An H atom (neighbours In at 1.69 Å (which has 4 O); nearest O at 2.42 and 2.87 Å) at an O vacancy holding two H (charge 0; as two H on metals; the missing O was bonded to 1 In, 1 Ga and 1 Zn; nearest metals Zn at 2.6 Å, In at 2.6 Å, Ga at 2.7 Å, Zn at 2.9 Å and Zn at 3.2 Å) in amorphous InGaZnO4 with a low mass density of 5.53 g cm⁻³ was studied in DFT (r2SCAN) (remark: such values missed their lab check, which had only other elements; a learned potential made the glass), where its quadrupole coupling C_Q of ²H equals 0.069 MHz and its field-gradient asymmetry η equals 0.07. A C atom (in C7H11NZr; bonded to H, 2 C and Zr; one of 5 alike) of the adsorbed product of the step O-H* + O-Zr(C5H5)(NMe2)2* → (O)2Zr(C5H5)(NMe2)* + HNMe2 (earlier: ZrCp(NMe2)3 binds at O-H and loses NMe2 as HNMe2) on OH-terminated amorphous SiO2 (4.1 OH nm⁻²) (0.69 nm⁻² coverage) was studied in PBEsol ΔSCF on r2SCAN+rVV10 geometries (remark: its lab check passed, but had no case like this; one small patch, and a learned potential made the glass; the surface is metastable, as it has a lower form; the product may have lower forms), where its core-level C 1s binding energy (from the vacuum level of the adsorbate-free surface, calibrated to one measured line) equals 290.69 eV.